DFT results

amorphous In-Zn oxide (In:Zn = 1:3), O atom (neighbours Zn at 1.96 Å (which has 3 O), Zn at 1.98 Å (4 O), Zn at 2.05 Å (4 O), Zn at 2.18 Å (4 O); 2.46 Å from the defect) at an O vacancy (charge +1; the missing O was bonded to 4 Zn; nearest metals Zn at 1.9 Å, Zn at 2.1 Å, Zn at 2.3 Å, Zn at 2.4 Å and Zn at 3.4 Å)
functional: LAK on r2SCAN geometries
remark: a learned potential made the glass; the structure isn't a minimum in HSE06; it may ionize in a larger cell; this form is never the stable one in HSE06
net s spin on the atom (in its PAW sphere): 0.008 electrons
net p spin on the atom (in its PAW sphere): 0.043 electrons

InGaZnO4 in the amorphous phase, In atom (neighbours O at 2.12, 2.17, 2.21, 2.32 and 2.35 Å; H at 1.87 Å; nearest metal Zn at 3.04 Å; 1.87 Å from the defect) at an O vacancy holding one H (charge 0; as H on metal; the missing O was bonded to 1 In, 1 Ga and 1 Zn; nearest metals In at 1.9 Å, Zn at 2.0 Å, Ga at 2.3 Å, In at 2.8 Å and In at 3.5 Å)
functional: LAK on r2SCAN geometries
remark: a learned potential made the glass; it may ionize in a larger cell; this form is never the stable one in HSE06
net s spin on the atom (in its PAW sphere): 0.022 electrons
net p spin on the atom (in its PAW sphere): 0.022 electrons
net d spin on the atom (in its PAW sphere): 0.005 electrons

amorphous In-Zn oxide (In:Zn = 1:1), O atom (neighbours Zn at 1.95 Å (which has 4 O), Zn at 1.97 Å (4 O), In at 2.10 Å (6 O), In at 2.38 Å (6 O); 2.36 Å from the defect) at interstitial H (charge 0; as H on metal; nearest metals Zn at 1.7 Å, Zn at 1.8 Å, In at 3.0 Å, In at 3.1 Å and Zn at 3.2 Å)
functional: HSE06 on r2SCAN geometries
remark: a learned potential made the glass; the structure isn't a minimum in HSE06; this form is never the stable one in HSE06
net s spin on the atom (in its PAW sphere): 0.005 electrons
net p spin on the atom (in its PAW sphere): 0.126 electrons

a-GaZnO (Ga:Zn = 2:1), Zn atom (neighbours O at 1.95, 1.95, 1.99 and 2.03 Å; nearest metal Ga at 2.93 Å; 2.83 Å from the defect) at interstitial H (charge 0; as H on metal; nearest metals Zn at 1.8 Å, Zn at 1.9 Å, Zn at 2.8 Å, Zn at 3.1 Å and Ga at 3.3 Å)
functional: r²SCAN
remark: a learned potential made the glass; this form is never the stable one in HSE06
net s spin on the atom (in its PAW sphere): -0.001 electrons
net p spin on the atom (in its PAW sphere): -0.001 electrons
net d spin on the atom (in its PAW sphere): 0.001 electrons

a-InGaO (In:Ga = 1:1), O atom (neighbours Ga at 1.94 Å (which has 3 O), Ga at 2.08 Å (5 O), In at 2.24 Å (6 O), In at 2.26 Å (6 O); 2.79 Å from the defect) at an O vacancy holding two H (charge +1; as H2; the missing O was bonded to 1 In and 2 Ga; nearest metals Ga at 1.8 Å, In at 2.1 Å, Ga at 3.0 Å, Ga at 3.0 Å and Ga at 3.2 Å)
functional: HSE06 on r2SCAN geometries
remark: a learned potential made the glass; it may ionize in a larger cell; this form is never the stable one in HSE06
net s spin on the atom (in its PAW sphere): 0.005 electrons
net p spin on the atom (in its PAW sphere): 0.033 electrons

amorphous In-Ga-Zn oxide (In:Ga:Zn = 2:3:1), O atom (neighbours Zn at 1.85 Å (which has 3 O), In at 2.06 Å (4 O), In at 2.10 Å (6 O); 3.24 Å from the defect) at an O vacancy holding one H (charge 0; as H on metal; the missing O was bonded to 1 In and 2 Ga; nearest metals In at 2.0 Å, Zn at 2.2 Å, In at 3.1 Å, Ga at 3.2 Å and Ga at 3.2 Å)
functional: LAK on r2SCAN geometries
remark: a learned potential made the glass; this form is never the stable one in HSE06
net s spin on the atom (in its PAW sphere): 0.007 electrons
net p spin on the atom (in its PAW sphere): 0.053 electrons

In-Ga-Zn oxide (amorphous, 1:3:2 metal atomic ratio), In atom (neighbours O at 2.02, 2.05, 2.07 and 2.08 Å; H at 2.25 Å; nearest metal Zn at 2.88 Å; 2.25 Å from the defect) at interstitial H (charge 0; as H on metal; nearest metals In at 2.2 Å, Ga at 2.7 Å, Ga at 2.9 Å, Zn at 3.0 Å and Zn at 3.0 Å)
functional: HSE06 on r2SCAN geometries
remark: a learned potential made the glass; this form is never the stable one in HSE06
net s spin on the atom (in its PAW sphere): -0.012 electrons
net p spin on the atom (in its PAW sphere): -0.006 electrons
net d spin on the atom (in its PAW sphere): 0.014 electrons

In-Ga-Zn oxide (amorphous, 1:2:1 metal atomic ratio), Ga atom (neighbours O at 1.81, 1.84 and 1.86 Å; nearest metal Zn at 2.86 Å; 3.18 Å from the defect) with the most spin in its sphere at an O vacancy holding one H (charge 0; as H on metal; the missing O was bonded to 1 In, 1 Ga and 1 Zn; nearest metals Ga at 1.8 Å, In at 2.1 Å, Zn at 2.5 Å, Ga at 2.9 Å and Zn at 3.1 Å)
functional: r²SCAN
remark: a learned potential made the glass; it may ionize in a larger cell; this form is never the stable one in HSE06
net s spin on the atom (in its PAW sphere): 0.055 electrons
net p spin on the atom (in its PAW sphere): 0.077 electrons
net d spin on the atom (in its PAW sphere): 0.014 electrons

In-Ga-Zn oxide (amorphous, 2:1:2 metal atomic ratio), O atom (neighbours Zn at 1.95 Å (which has 4 O), In at 2.07 Å (6 O), In at 2.12 Å (5 O); 2.42 Å from the defect) at an O vacancy holding two H (charge +1; as two H on metals; the missing O was bonded to 3 In and 1 Zn; nearest metals In at 2.0 Å, Zn at 2.1 Å, In at 2.3 Å, In at 2.5 Å and Zn at 3.6 Å)
functional: r²SCAN
remark: a learned potential made the glass; the structure isn't a minimum in HSE06; this form is never the stable one in HSE06
net s spin on the atom (in its PAW sphere): 0.003 electrons
net p spin on the atom (in its PAW sphere): 0.112 electrons

a-GaZnO (Ga:Zn = 1:1), O atom (neighbours Ga at 1.80 Å (which has 4 O), Ga at 1.86 Å (4 O), Zn at 2.00 Å (4 O); 2.24 Å from the defect) at an O vacancy (charge +1; the missing O was bonded to 1 Ga and 2 Zn; nearest metals Zn at 1.6 Å, Zn at 2.0 Å, Ga at 2.8 Å, Ga at 3.2 Å and Ga at 3.4 Å)
functional: LAK on r2SCAN geometries
remark: a learned potential made the glass; this form is never the stable one in HSE06
net s spin on the atom (in its PAW sphere): 0.006 electrons
net p spin on the atom (in its PAW sphere): 0.039 electrons

amorphous Ga2O3, Ga atom (neighbours O at 1.84, 1.89, 1.90 and 1.90 Å; nearest metal Ga at 3.18 Å; 4.49 Å from the defect) at an O vacancy (charge +1; the missing O was bonded to 4 Ga; nearest metals Ga at 1.8 Å, Ga at 2.2 Å, Ga at 2.2 Å, Ga at 2.3 Å and Ga at 3.4 Å)
functional: r²SCAN
remark: a learned potential made the glass; this form is never the stable one in HSE06
net s spin on the atom (in its PAW sphere): 0.002 electrons
net p spin on the atom (in its PAW sphere): 0.001 electrons
net d spin on the atom (in its PAW sphere): 0.001 electrons

In-Ga-Zn oxide (amorphous, 1:4:1 metal atomic ratio), Ga atom (neighbours O at 1.83, 1.84, 1.88 and 1.92 Å; nearest metal Ga at 3.10 Å; 4.45 Å from the defect) at an O vacancy holding one H (charge 0; as H on metal; the missing O was bonded to 2 Ga and 1 Zn; nearest metals Ga at 1.8 Å, Ga at 2.0 Å, Zn at 2.1 Å, Ga at 2.9 Å and Ga at 3.6 Å)
functional: HSE06 on r2SCAN geometries
remark: a learned potential made the glass; it may ionize in a larger cell; this form is never the stable one in HSE06
net s spin on the atom (in its PAW sphere): 0.009 electrons
net p spin on the atom (in its PAW sphere): 0.006 electrons
net d spin on the atom (in its PAW sphere): 0.001 electrons